First-principles data

Within r2SCAN, Cu1 Mg14 O16 Y1 [P4/mmm] is found to have an average Bader charge of Y of 2.14 e, an average Bader charge of Cu of 0.62 e, an average Bader charge of Mg of 1.74 e and an average Bader charge of O of -1.70 e. Within r2SCAN, cadmium hexacyanoruthenate(II) (Cd2Ru(CN)6) [P-31m] is found to have an energy above the hull (EAH) of 133 meV per atom, a cohesion energy of 5.40 eV/atom and a density of 3.46 g/cm^3. Mg4 O9 Sb2 [P-3c1] was studied in r2SCAN, where its G-modulus equals 91.4 GPa, its Young's modulus (Y) equals 230 GPa, its Poisson's ratio ν equals 0.25, its density equals 4.98 g/cm^3, its bulk modulus B equals 156 GPa and its universal anisotropy index A^U equals 0.10. Within r2SCAN, Ti2Ge [P-62m] is found to have an interband ε2 at 0.5 eV of 44, an interband ε2 at 0.75 eV of 26, an interband ε2 at 1 eV of 33, an interband ε2 at 1.25 eV of 40, an interband ε2 at 1.5 eV of 34 and an interband ε2 at 2 eV of 15.